Calculated properties

CrTiSi3C5 (P3m1)
functional: DFT (PBEsol)
shear modulus (Hill average): 86.74 GPa
Young's modulus (Hill average): 227.6 GPa
elastic constant C11: 376.4 GPa
elastic constant C12: 125.7 GPa
elastic constant C13: 109.1 GPa
elastic constant C33: 374.4 GPa

ZnMnSn (P4/nmm)
functional: PET-OMat-S (machine-learned potential)
remark: not the ground state
shear modulus (Hill average): 38.51 GPa
Young's modulus (Hill average): 96.19 GPa
elastic constant C11: 102.3 GPa
elastic constant C12: 39.07 GPa
elastic constant C13: 36.18 GPa
elastic constant C33: 155.4 GPa

LaTi2TaO8 (I-4m2)
functional: PET-OMat-S+D3(BJ) (machine-learned potential)
shear modulus (Hill average): 51.48 GPa
Young's modulus (Hill average): 140.9 GPa
elastic constant C11: 315.0 GPa
elastic constant C12: 77.64 GPa
elastic constant C13: 116.9 GPa
elastic constant C33: 367.7 GPa

Ti6IrSb (Pm-3)
functional: PET-OMat-S (machine-learned potential)
shear modulus (Hill average): 48.50 GPa
Young's modulus (Hill average): 130.2 GPa
highest zone-centre vibration of the computed cell: 321.8 cm⁻¹
energy of mixing from Ti3Ir and Ti3Sb in the Pm-3n structure: 10.30 meV/atom
Poisson's ratio (Hill average): 0.343
longitudinal speed of sound in a polycrystal: 5.209 km/s

Nb4B2SnSe (P-6m2)
functional: MACE-MPA-0 (machine-learned potential)
shear modulus (Hill average): 80.72 GPa
Young's modulus (Hill average): 203.9 GPa
elastic constant C11: 238.9 GPa
elastic constant C12: 65.59 GPa
elastic constant C13: 108.0 GPa
elastic constant C33: 257.7 GPa

InGaBAs3 (Imm2)
functional: PET-MAD-S 1.6 (machine-learned potential)
shear modulus (Hill average): 43.79 GPa
Young's modulus (Hill average): 110.3 GPa
Poisson's ratio (Hill average): 0.259
Vickers hardness (empirical estimate): 6.613 GPa
longitudinal speed of sound in a polycrystal: 4.944 km/s
transverse speed of sound in a polycrystal: 2.819 km/s

Sb2S2Se (R3m)
functional: rev-vdW-DF2
shear modulus (Hill average): 23.81 GPa
Young's modulus (Hill average): 58.88 GPa
elastic constant C11: 94.98 GPa
elastic constant C12: 26.53 GPa
elastic constant C13: 20.98 GPa

TaNbAsP (Imm2)
functional: PET-OMat-S (machine-learned potential)
shear modulus (Hill average): 100.1 GPa
Young's modulus (Hill average): 253.8 GPa
Poisson's ratio (Hill average): 0.267
longitudinal speed of sound in a polycrystal: 5.804 km/s
transverse speed of sound in a polycrystal: 3.273 km/s
elastic Debye temperature: 422.7 K

SrSnN (P4/nmm)
functional: PET-OMAD-S (machine-learned potential)
shear modulus (Hill average): 42.32 GPa
Young's modulus (Hill average): 104.4 GPa
elastic constant C11: 100.8 GPa
elastic constant C12: 40.08 GPa
elastic constant C13: 33.37 GPa
elastic constant C33: 187.6 GPa

CdZn2Te3 (P31m)
functional: Stillinger-Weber (force field)
shear modulus (Hill average): 20.99 GPa
Young's modulus (Hill average): 55.36 GPa
elastic constant C11: 84.85 GPa
elastic constant C12: 39.05 GPa
elastic constant C13: 33.17 GPa
elastic constant C33: 78.24 GPa

CdCN2 (cadmium cyanamide) (R-3m)
functional: DFT (PBEsol)
shear modulus (Hill average): 24.25 GPa
Young's modulus (Hill average): 67.21 GPa
elastic constant C11: 119.9 GPa
elastic constant C12: 61.43 GPa
elastic constant C13: 81.76 GPa

CuAlS2 (copper aluminum disulfide) (C2)
functional: DFT (PBEsol)
shear modulus (Hill average): 14.42 GPa
Young's modulus (Hill average): 37.43 GPa
Poisson's ratio (Hill average): 0.298
longitudinal speed of sound in a polycrystal: 3.966 km/s
transverse speed of sound in a polycrystal: 2.128 km/s

BaAuGa3 (I4mm)
functional: PET-MAD-S 1.6 (machine-learned potential)
shear modulus (Hill average): 30.90 GPa
Young's modulus (Hill average): 79.05 GPa
elastic constant C11: 102.2 GPa
elastic constant C12: 26.11 GPa
elastic constant C13: 47.55 GPa
elastic constant C33: 91.26 GPa

Hg3Zn2Te5 (R3m)
functional: Stillinger-Weber (force field)
shear modulus (Hill average): 16.75 GPa
Young's modulus (Hill average): 44.94 GPa
elastic constant C11: 75.63 GPa
elastic constant C12: 37.32 GPa
elastic constant C13: 32.56 GPa
elastic constant C33: 69.57 GPa

Zn2HgSeTe2 (Cm)
functional: MACE-MPA-0 (machine-learned potential)
shear modulus (Hill average): 17.97 GPa
Young's modulus (Hill average): 47.29 GPa
Poisson's ratio (Hill average): 0.316
longitudinal speed of sound in a polycrystal: 3.289 km/s
transverse speed of sound in a polycrystal: 1.706 km/s
elastic Debye temperature: 183.3 K

Pt2NiZn (Cmmm)
functional: PET-OMat-S (machine-learned potential)
shear modulus (Hill average): 70.31 GPa
Young's modulus (Hill average): 188.0 GPa
Poisson's ratio (Hill average): 0.337
longitudinal speed of sound in a polycrystal: 4.315 km/s
transverse speed of sound in a polycrystal: 2.140 km/s
elastic Debye temperature: 297.4 K

K2AuCl4 (P4/mmm)
functional: hybrid DFT (HSE06)
shear modulus (Hill average): 6.60 GPa
Young's modulus (Hill average): 16.78 GPa
elastic constant C11: 25.29 GPa
elastic constant C12: 6.85 GPa
elastic constant C13: 5.78 GPa
elastic constant C33: 22.89 GPa

PdAg (Pmmn)
functional: PET-OMAD-S (machine-learned potential)
shear modulus (Hill average): 48.07 GPa
Young's modulus (Hill average): 130.3 GPa
Poisson's ratio (Hill average): 0.355
longitudinal speed of sound in a polycrystal: 4.321 km/s
transverse speed of sound in a polycrystal: 2.046 km/s
elastic Debye temperature: 274.9 K

MgYAu2 (Fm-3m)
functional: PET-OMAD-S (machine-learned potential)
shear modulus (Hill average): 23.18 GPa
Young's modulus (Hill average): 64.12 GPa
elastic constant C11: 121.2 GPa
elastic constant C12: 76.31 GPa
elastic constant C44: 23.68 GPa
Poisson's ratio (Hill average): 0.383

Al3P2As (Pmn21)
functional: PET-OMAD-S (machine-learned potential)
shear modulus (Hill average): 40.36 GPa
Young's modulus (Hill average): 103.2 GPa
Poisson's ratio (Hill average): 0.279
Vickers hardness (empirical estimate): 6.094 GPa
longitudinal speed of sound in a polycrystal: 6.805 km/s
transverse speed of sound in a polycrystal: 3.770 km/s

MgCdPb4S2Se4 (Cm)
functional: PET-MAD-S 1.6 (machine-learned potential)
shear modulus (Hill average): 14.57 GPa
Young's modulus (Hill average): 36.44 GPa
highest zone-centre vibration of the computed cell: 289.1 cm⁻¹
energy of mixing from MgPb2SSe2 and CdPb2SSe2 in the Cmc21 structure: 0.689 meV/atom
Poisson's ratio (Hill average): 0.251
longitudinal speed of sound in a polycrystal: 2.563 km/s

In3Al3PN5 (P3m1)
functional: MACE-MPA-0 (machine-learned potential)
shear modulus (Hill average): 52.68 GPa
Young's modulus (Hill average): 138.9 GPa
elastic constant C11: 185.8 GPa
elastic constant C12: 74.69 GPa
elastic constant C13: 99.52 GPa
elastic constant C33: 253.9 GPa

AlGa3P2Sb2 (C2)
functional: PET-OMAD-S+D3(BJ) (machine-learned potential)
shear modulus (Hill average): 36.68 GPa
Young's modulus (Hill average): 93.21 GPa
highest zone-centre vibration of the computed cell: 434.6 cm⁻¹
energy of mixing from Al2PSb and Ga2PSb in the I-42d structure: 3.473 meV/atom
Poisson's ratio (Hill average): 0.271
Vickers hardness (empirical estimate): 5.539 GPa

LaNbO4 (lanthanum niobate) (P2/c)
functional: DFT (PBEsol)
shear modulus (Hill average): 58.81 GPa
Young's modulus (Hill average): 155.6 GPa
Poisson's ratio (Hill average): 0.323
longitudinal speed of sound in a polycrystal: 6.088 km/s
transverse speed of sound in a polycrystal: 3.112 km/s